## orthorhombic MgRhAl₄ in #51
DFT (r2SCAN) results
color coordinate L*: 83
color coordinate a*: 0.00
CIELAB b*: -3
CIELAB chroma: 3

## tetragonal La₃PdIn₁₁ in #123
DFT (r2SCAN) results
color coordinate L*: 88
color coordinate a*: -2
CIELAB b*: 5
CIELAB chroma: 5

## Y2Pt6Sn in C2/m
DFT (r2SCAN) results
color coordinate L*: 80
color coordinate a*: -1
CIELAB b*: 2
CIELAB chroma: 2

## trigonal RhIrPt in #156
DFT (r2SCAN) results
color coordinate L*: 91
color coordinate a*: 0.00
CIELAB b*: 2
CIELAB chroma: 2

## tetragonal Ba₂AgZn₃Bi₄ in #115
r²SCAN+rVV10 results
color coordinate L*: 76
color coordinate a*: -1
CIELAB b*: -2
CIELAB chroma: 2

## Y5Rh4Au in P4/mmm
DFT (r2SCAN) results
color coordinate L*: 72
color coordinate a*: 14
CIELAB b*: 12
CIELAB chroma: 19

## hexagonal Zr₄AuC₃ in #194
DFT (r2SCAN) results
color coordinate L*: 73
color coordinate a*: 4
CIELAB b*: 3
CIELAB chroma: 5

## cubic Nb₄Ru₇Ge₆ in #229
DFT (r2SCAN) results
color coordinate L*: 82
color coordinate a*: 0.00
CIELAB b*: 4
CIELAB chroma: 4

## ScPt2Zn3 in P6/mmm
DFT (r2SCAN) results
color coordinate L*: 73
color coordinate a*: 10
CIELAB b*: 1
CIELAB chroma: 10

## tetragonal V₃CrMn₂ in #123
DFT (r2SCAN) results
color coordinate L*: 76
color coordinate a*: 1
CIELAB b*: -4
CIELAB chroma: 4

## orthorhombic La₃GeTe₂ in #71
r²SCAN+rVV10 results
color coordinate L*: 63
color coordinate a*: -2
CIELAB b*: 0.00
CIELAB chroma: 2

## IrAlSi in Pmn21
DFT (r2SCAN) results
color coordinate L*: 71
color coordinate a*: -2
CIELAB b*: 0.00
CIELAB chroma: 2

## tetragonal BaAg₂As₂ in #139
DFT (r2SCAN) results
color coordinate L*: 72
color coordinate a*: 0.00
CIELAB b*: 6
CIELAB chroma: 6

## tetragonal SrMg₂Ag₂ in #139
DFT (r2SCAN) results
color coordinate L*: 94
color coordinate a*: -1
CIELAB b*: 4
CIELAB chroma: 4

## orthorhombic La₂In₃Si in #25
DFT (r2SCAN) results
color coordinate L*: 73
color coordinate a*: 5
CIELAB b*: -1
CIELAB chroma: 5

## orthorhombic SrIrCu₃ in #63
DFT (r2SCAN) results
color coordinate L*: 78
color coordinate a*: -1
CIELAB b*: 2
CIELAB chroma: 2

## tetragonal TbCu₂Si₂ in #139
DFT (r2SCAN) results
color coordinate L*: 75
color coordinate a*: 6
CIELAB b*: 0.00
CIELAB chroma: 6

## tetragonal Ba₂Au₄GaSn₃ in #115
DFT (r2SCAN) results
color coordinate L*: 79
color coordinate a*: 1
CIELAB b*: 6
CIELAB chroma: 6

## orthorhombic Cu₂AlTeSe₂ in #36
DFT (r2SCAN) results
color coordinate L*: 46
color coordinate a*: 2
CIELAB b*: -14
CIELAB chroma: 14

## orthorhombic TaNiRuIr in #47
DFT (r2SCAN) results
color coordinate L*: 82
color coordinate a*: 0.00
CIELAB b*: -4
CIELAB chroma: 4

## tetragonal PbY₅Te₄ in #87
r²SCAN+rVV10 results
color coordinate L*: 65
color coordinate a*: -4
CIELAB b*: 4
CIELAB chroma: 5

## hexagonal CaSc₂Zn₆ in #191
DFT (r2SCAN) results
color coordinate L*: 79
color coordinate a*: 1
CIELAB b*: 15
CIELAB chroma: 15

## orthorhombic VW₂Al in #40
DFT (r2SCAN) results
color coordinate L*: 80
color coordinate a*: 1
CIELAB b*: 0.00
CIELAB chroma: 1

## tetragonal VMo₅Cr₄ in #123
DFT (r2SCAN) results
color coordinate L*: 82
color coordinate a*: 0.00
CIELAB b*: 1
CIELAB chroma: 1